Calculated properties

* ScHf2N3 (space group C2/m): r2SCAN+rVV10 net spin moment 0.0 μB/atom
* zinc diarsenide (space group P21/c): r2SCAN, of the electrons alone, at long wavelengths refractive index (RI) 3.384, birefringence 0.397